Computed values

At the DFT-r2SCAN level, a neutral Sb vacancy in Fe5Sb4 [I4/m] (27-atom cell, Fe-rich) shows an E_f of 1.62 eV.
At the DFT-PBEsol level, a neutral Rh vacancy in LaNiRhSn2 [P4/nmm] (30-atom cell, from the pure elements) shows an E_f of 1.33 eV.
At the SevenNet-0 (machine-learned potential) level, a neutral germanium vacancy defect in NaGaGeO4 [I-4] (relative to the pure elements, supercell of 35 atoms) shows an E_f of 11.88 eV.
According to OFR2, a neutral molybdenum vacancy defect in MoIr5Al4 [P4/mmm] (relative to the pure elements, supercell of 40 atoms) (remark: doubtful: it includes the strain energy of another functional's geometry) has an E_f of 3.03 eV.
At the DFT-HSE06 level, a neutral Mo vacancy in W7Mo [Im-3m] (32-atom cell, W-rich) (remark: doubtful: it includes the strain energy of another functional's geometry) shows an E_f of 4.10 eV.
According to r²SCAN-L, a neutral manganese vacancy defect in Ta2Mn [I4/mmm] (tantalum-rich, 27 atoms/cell) (remark: doubtful: it includes the strain energy of another functional's geometry) has an E_f of 1.71 eV.
According to DFT (LDA), a neutral Se interstitial in ScSbSe2Te [P1] (40-atom cell, from the pure elements) (remark: doubtful: it includes the strain energy of another functional's geometry) has an E_f of 0.66 eV.
According to MACE-MPA-0 (machine-learned potential), a neutral arsenic vacancy defect (site 4 of 7) in In4GaAl2As7 [Cm] (relative to the pure elements, supercell of 42 atoms) has an E_f of 1.96 eV.
According to DFT-PBEsol, a neutral cobalt vacancy defect (site 2 of 7) in Co7Ni2AgCu2 [Cm] (relative to the pure elements, supercell of 36 atoms) has an E_f of 1.43 eV.
At the DFT-r2SCAN level, a neutral gallium vacancy defect (site 1 of 2) in In4Ga2AlP7 [Cm] (relative to the pure elements, supercell of 42 atoms) shows an E_f of 4.99 eV.
According to DFT-HSE06, a neutral C vacancy (site 1 of 2) in Ti5C4O [R-3m] (40-atom cell, from the pure elements) (remark: doubtful: it includes the strain energy of another functional's geometry) has an E_f of 1.65 eV.
According to DFT-r2SCAN, a neutral Te interstitial in CsTe4 [P21/c] (40-atom cell, Cs-rich) has an E_f of 1.55 eV.
At the r²SCAN+rVV10 level, a neutral silicon vacancy defect in Mg2TiSiN4 [Pmn21] (relative to the pure elements, supercell of 32 atoms) shows an E_f of 11.99 eV.
At the PET-OMat-S (machine-learned potential) level, a neutral Pd vacancy (site 2 of 5) in HfMnPd14 [P4/mmm] (32-atom cell, from the pure elements) shows an E_f of 0.98 eV.
At the PET-MAD-S 1.6 (machine-learned potential) level, a neutral S vacancy (site 1 of 3) in HfPt2S3Se3 [P3m1] (36-atom cell, from the pure elements) (remark: doubtful: it includes the strain energy of another functional's geometry) shows an E_f of 2.58 eV.
At the MACE-MPA-0 (machine-learned potential) level, a neutral scandium antisite on the barium site in Ba2ScHfO6 [Fm-3m] (relative to the pure elements, supercell of 30 atoms) shows an E_f of -2.17 eV.
At the rVV10 level, a neutral S-on-Se antisite (site 5 of 7) in In8Se7S [P3m1] (48-atom cell, from the pure elements) shows an E_f of -0.26 eV.
At the DFT-PBEsol level, a neutral gold vacancy defect in Mg3AuN [Pm-3m] (relative to the pure elements, supercell of 40 atoms) (remark: doubtful) shows an E_f of 1.76 eV.
According to r²SCAN+D3(BJ)-ATM+SOC, a neutral calcium vacancy defect in CaLaCuSe2Te [Cmcm] (relative to the pure elements, supercell of 36 atoms) (remark: doubtful: it includes the strain energy of another functional's geometry) has an E_f of 5.13 eV.
At the DFT-PBEsol level, a neutral Al-on-Ga antisite (site 2 of 5) in Ga7AlSb8 [Pmm2] (32-atom cell, from the pure elements) shows an E_f of 0.01 eV.
At the PET-OMat-S (machine-learned potential) level, a neutral titanium antisite on the palladium site in Ti2PdCu2 [P4/nmm] (relative to the pure elements, supercell of 40 atoms) shows an E_f of 1.68 eV.
At the DFT-r2SCAN level, a neutral Au-on-Y antisite in LaYAuZn [P4mm] (32-atom cell, from the pure elements) shows an E_f of 0.73 eV.
According to DFT-HSE06, a neutral Zr vacancy in ZrTi2Al5 [C2/m] (32-atom cell, from the pure elements) (remark: doubtful: it includes the strain energy of another functional's geometry) has an E_f of 3.16 eV.
At the DFT-HSE06 level, a neutral chlorine vacancy defect (2-fold site) in a sheet of LiZnCl3 (relative to the pure elements, supercell of 40 atoms) (remark: doubtful: it includes the strain energy of another functional's geometry) shows an E_f of 3.73 eV.
At the PET-OMAD-S (machine-learned potential) level, a neutral native selenium interstitial in Ti4C2AsSe [P-6m2] (relative to the pure elements, supercell of 32 atoms) shows an E_f of 4.85 eV.
At the DFT-HSE06 level, a neutral boron interstitial in Ca2Cu3ZnGe4 [P-4m2] (relative to the pure elements, supercell of 30 atoms) (remark: doubtful: it includes the strain energy of another functional's geometry) shows an E_f of 2.65 eV.
At the DFT-PBEsol level, a neutral copper antisite on the aluminum site (next to 4 Al and 8 Cu) in Cu7GaAl4 [P-1] (relative to the pure elements, supercell of 24 atoms) (remark: doubtful) shows an E_f of 0.03 eV.
At the PET-OMat-S (machine-learned potential) level, a neutral copper vacancy defect in MgYNiCu [F-43m] (relative to the pure elements, supercell of 32 atoms) shows an E_f of 0.22 eV.
At the AM05 level, a neutral sulfur vacancy defect (site 4 of 4) in PbSn2ZnS4 [Cm] (relative to the pure elements, supercell of 32 atoms) (remark: doubtful: it includes the strain energy of another functional's geometry) shows an E_f of 2.11 eV.
According to OFR2, a neutral palladium vacancy defect (site 1 of 4) in MgFe2Pd9 [P4/mmm] (relative to the pure elements, supercell of 48 atoms) (remark: doubtful: it includes the strain energy of another functional's geometry) has an E_f of 1.52 eV.
At the DFT-HSE06 level, a neutral S vacancy (4-fold site) in Hf4AuS8 [I-4m2] (26-atom cell, from the pure elements) (remark: doubtful: it includes the strain energy of another functional's geometry) shows an E_f of 1.78 eV.
At the PET-OMat-S (machine-learned potential) level, a neutral In vacancy (site 2 of 4) in In2AlN3 [P3m1] (36-atom cell, from the pure elements) shows an E_f of 5.80 eV.